First-principles data

r2SCAN ΔSCF on r2SCAN+rVV10 geometries predicts that a surface Ti atom (bonded to H and 8 Si, and to C of the adsorbate; level with the adsorbate-free surface's top heavy atom) beside reacted Ta(NMe2)5 (split into C8H24N4Ta (on Si and Ti) and C2H6N (on Ti)) on bare C54-TiSi2(001) (coverage 0.64 per nm²) (remark: its lab check passed, but had no case like this; the thin slab distorts; the surface is metastable, as it has a lower form; other products may be lower) has a binding energy offset of the titanium 2p3/2 photoemission peak from the substrate's own peak of 0.41 eV, a Ti 2p3/2 core-level shift excluding final-state screening, relative to the same line of the substrate of 0.74 eV and a core-hole screening contribution to the Ti 2p3/2 BE shift relative to the substrate signal of -0.33 eV.